Calculated properties

- gas-phase dissociative ionization e⁻ + MoO(NMe2)2 → MoO(NMe2) + NMe2⁺ (rearranged) + 2 e⁻: PBE0-D3(BJ)//ωB97X-D3(BJ) (remark: not checked against measurements) thermochemical onset at 0 K 8.94 eV
- gas-phase ion-pair dissociation e⁻ + MgCl(NiPr$_{2}$) → Mg(NiPr$_{2}$)⁺ (rearranged) + Cl⁻ + e⁻: B2GP-PLYP-D3(BJ)//ωB97X-D3(BJ) (remark: not checked against measurements) thermochemical onset at 0 K 7.82 eV
- gas-phase dissociative electron attachment e⁻ + BMe2(dmp) → BMe2 + dmp⁻, dmp: 3-dimethylaminopropyl: r2SCAN-D4//ωB97X-D3(BJ) (remark: not checked against measurements) thermochemical onset at 0 K 4.61 eV
- the gas-phase dissociative electron attachment e⁻ + MnCp(CO)2(N2) → MnCp(CO)2⁻ + N2: PBE0-D3(BJ)//ωB97X-D3(BJ) (remark: not checked against measurements; the double hybrid and the other functionals disagree) thermochemical onset at 0 K -0.43 eV
- gas-phase dissociative electron attachment e⁻ + NbCl4(OiPr) → NbCl4 + OiPr⁻: PBE0-D3(BJ)//ωB97X-D3(BJ) (remark: not checked against measurements) thermochemical onset at 0 K 1.65 eV
- gas-phase electron-impact dissociative ionization e + BCl$_{2}$(NC$_{4}$H$_{8}$) → BCl(NC$_{4}$H$_{8}$)⁺ + Cl + 2e, ligand: pyrrolidino: CCSD(T)//ωB97X-D3(BJ) (remark: not checked against measurements) thermochemical onset at 0 K 11.43 eV
- ion-pair production in the gas phase (e + Y(OAc)3 → Y(OAc)2⁺ + OAc⁻ + e): ωB97M-V//ωB97X-D3(BJ) (remark: not checked against measurements) thermochemical onset at 0 K 8.14 eV
- the gas-phase ion-pair formation e⁻ + Co(CO)2(NO)(SMe2) → Co(CO)(NO)(SMe2)⁻ + CO⁺ + e⁻: ωB97M-V//ωB97X-D3(BJ) (remark: not checked against measurements; spin-contaminated) thermochemical onset at 0 K 14.77 eV
- gas-phase reaction e + VCl$_{3}$(NCO) → VCl$_{2}$(NCO) + Cl⁺ + 2e: CCSD(T)//ωB97X-D3(BJ) (remark: not checked against measurements; some of this molecule's thresholds have a large triples correction) thermochemical onset at 0 K 16.18 eV
- gas-phase dissociative electron attachment e⁻ + W(CO)4(PMe3) → W(CO)3(PMe3)⁻ + CO: B2GP-PLYP-D3(BJ)//ωB97X-D3(BJ) (remark: not checked against measurements) thermochemical onset at 0 K 0.71 eV
- gas-phase dissociative ionization e⁻ + ZrCl3(dmae) → ZrCl2(dmae) + Cl⁺ + 2 e⁻, dmae: 2-dimethylaminoethoxo: r2SCAN-D4//ωB97X-D3(BJ) (remark: not checked against measurements) thermochemical onset at 0 K 18.00 eV
- gas-phase dissociative ionization e⁻ + AsCl2(OiPr) → AsCl2 + OiPr⁺ (rearranged) + 2 e⁻: ωB97M-V//ωB97X-D3(BJ) (remark: not checked against measurements) thermochemical onset at 0 K 8.80 eV